Simulation summary

| Crystal | Space group | System | Theory | Result |
|---|---|---|---|---|
| Y3P2 | #166 | - | PBEsol | formation energy -1.31 eV per atom |
| Ba4Au2BiP | #47 | - | r2SCAN | average volume per atom 33.3 Å³ per atom |
| CdPbSSe | R3m | - | HSE06 | density 5.617 g/cm3; mean nearest-neighbour distance 2.700 angstrom; unit cell dimension a 4.293 angstrom; c-axis length 47.86 angstrom; Pb-site bond length averaged over the 4 nearest neighbours 2.898 angstrom |
| FeGaO4 | #109 | +1.6% biaxial (001) strain at constant perpendicular cell length | HSE12s | calculated VBM–CBM gap 0.00 eV |